DFT results

Si, vacancy-assisted diffusion of substitutional Bi on Si sites, diamond-cubic, q = -1, unpaired electrons: 2
functional: RPA+ on r²SCAN's orbitals
remark: If the spin changes on the way, to 0 unpaired electrons, the barrier in r2SCAN could be as low as 1.65 eV; If the spin changes on the way, to 0 unpaired electrons, the barrier in HSE06 could be as low as 1.52 eV; The program warned of lost_moment; this method missed its lab check
migration energy for three-dimensional diffusion: 1.81 eV

Ca$_2$Au$_2$Pb (110) (space group #127), top layer half a plane of Ca, then 2 Pb and, on the other side, top layer half a plane of Ca, then Au
functional: DFT-r2SCAN
mean surface excess energy per unit area: 0.78 J m⁻²
mean tensile surface stress averaged over in-plane directions: 1.0 N/m

4H-SiC (space group #186), Sc$_\text{Si}$ center
functional: DFT-HSE06
total magnetic moment in charge state 0: 1 μB
total magnetic moment in charge state -1: 0 μB

Yb$_5$Pb$_3$ (space group #193), copper dissolved at low concentration
functional: DFT-r2SCAN
remark: it replaces Pb; with a chemical potential of -0.84 eV for the replaced atom
enthalpy of dissolution of the solute from its elemental form: 1.08 eV

monoclinic AlNbO4 (space group C2/m), interstitial O, in the growth that favours it most
functional: r²SCAN with HSE06 band edges
defect formation energy at the valence band maximum (q = +1): 1.31 eV
defect formation energy at the valence band maximum (q = 0): 2.44 eV
defect formation energy at the valence band maximum (q = -1): 4.81 eV
defect formation energy at the valence band maximum (q = -2): 7.30 eV

α-AlF$_3$ (space group #167), Cu$_\text{i}$ center, defect formation energy minimized over growth conditions
functional: r²SCAN with HSE06 band edges
defect formation energy at the valence band maximum (q = +3): -5.41 eV
defect formation energy at the valence band maximum (q = +2): -5.78 eV
defect formation energy at the valence band maximum (q = +1): -2.95 eV
defect formation energy at the valence band maximum (q = 0): 5.97 eV
defect formation energy at the valence band maximum (q = -1): 15.20 eV

baddeleyite (ZrO$_2$), (Si$_\text{Zr}$ + Cl$_\text{O}$) complex
functional: DFT-r2SCAN
metastable ε(1+/2+) − E$_v$: -0.11 eV
metastable ε(0/1+) − E$_v$: 4.23 eV
metastable acceptor ionization energy (1-/0): 3.96 eV

CoPd$_8$ (100) (space group #139), top layer half a plane of CoPd$_2$, then 3 Pd
functional: DFT-r2SCAN
workfunction: 4.77 eV